Calculated properties

r²SCAN predicts that CaAl₂B₂₈ in P1 has a bulk modulus divided by modulus of rigidity of 0.98, a longitudinal sound velocity of 13.1 km/s, a transverse speed of sound of 8.61 km/s, an average acoustic velocity of 9.43 km/s, a TD of 1405 K and a lower limit of lattice thermal conductivity of 4.2 W/(m K).

HSE predicts that In₂CrCl₄ in I4/mmm has a computed E_gap of 0.59 eV.

r²SCAN predicts that Na₂CdPdF₆ in P2₁/c has a number of electrons in occupied 4d states per Cd atom of 9.9, a cadmium 4d band centre (filled states only, valence band top at zero) of -6.53 eV, a number of electrons in occupied 4d states per Pd atom of 8.4, a palladium 4d band centre (filled states only, valence band top at zero) of -1.17 eV, a number of electrons in occupied 2p states per F atom of 5.7 and a fluorine 2p band centre (filled states only, valence band top at zero) of -3.62 eV.

r2SCAN+U gives TlFe(SO4)2 in R-3 a site-averaged Fe spin moment (incl. induced contributions) of 5 μB.

r2SCAN+rVV10 predicts that SiS₂ in P2₁/c has an in-plane effective electron mass m*e,∥ of 0.49 m_0, a conduction-band density-of-states effective mass of 2.2 m_0, a conduction band effective density of states Nc at 300 K of 7.9e+19 cm^-3, an E_CB2 − E_CB1 of 0.00 eV, a mh of 2.6 m_0 and an in-plane hole effective mass m*h,∥ of 1.8 m_0.

r²SCAN predicts that TaFeGe in Pnma has an electric field gradient Vzz at Ge of 1.41 ×10²¹ V/m², a quadrupole asymmetry parameter for germanium of 0.40, a magnitude of the Ge quadrupole coupling constant of 6.68 MHz and a maximum germanium nuclear quadrupole resonance (NQR) frequency of 1.10 MHz.

r²SCAN predicts that Y₃RuIn in Fmmm has an intensity reflection coefficient at 450 nm of 51 %, an intensity reflection coefficient at 550 nm of 52 %, an intensity reflection coefficient at 633 nm of 53 % and an intensity reflection coefficient at 650 nm of 54 %.

r2SCAN+U gives Na₂Ni₂TeO₆ in C2/m a splitting between the top valence band and the next same-spin band of 0.00 eV.

r²SCAN predicts that Ca₄RhAu₃ in R3̄m has an interband contribution to ε2 at 0.5 eV of 15, an interband contribution to ε2 at 0.75 eV of 13, an interband contribution to ε2 at 1 eV of 21, an interband contribution to ε2 at 1.25 eV of 34, an interband contribution to ε2 at 1.5 eV of 22 and an interband contribution to ε2 at 2 eV of 11.

HSE gives Tl₃Mg₂NiF₉ in P3̄m1 a computed smallest direct band-gap energy Eg,dir of 4.88 eV and a computed band-gap energy (incl. SOC) of 4.83 eV.

r²SCAN gives Sr₅Pu₃O₁₂ in P6̄2m a N(EF) with SOC of 0.38 per eV per atom.

r²SCAN gives VCrAl in P3m1 a Drude plasma frequency of 2.57 eV, a root-mean-square Fermi velocity of 3.01 ×10⁵ m/s, a product of electrical resistivity ρ and carrier mean free path λ of 24.8 ×10⁻¹⁶ Ω m², a minimum plasma energy ħω_p of 2.51 eV, an ωp,max of 2.59 eV and a product of resistivity and electron mean free path along the most favourable axis of 20.6 ×10⁻¹⁶ Ω m².